Computed values

Within rev-vdW-DF2, a 3-layer stack of α-In2Se3 (fourfold side down) in AbBcA BaAcB AbBcA stacking (sites lettered from the bottom, anions in capitals) (remark: not checked against measurements; rough, as the gap is nearly or fully closed) is found to have an interlayer binding energy per interface of 17.51 meV Å⁻², a potential step ΔV (upper minus lower vacuum) of -2312.6 mV and an out-of-plane 2D polarization (positive upward) of -20.476 pC/m.
Within LDA, a 3-layer stack of WSi2N4 in AbBcBbA BaAcAaB AbBcBbA stacking (sites lettered from the bottom, anions in capitals) (remark: not checked against measurements; the LDA lacks long-range dispersion) is found to have an interlayer binding energy per interface of 12.71 meV Å⁻².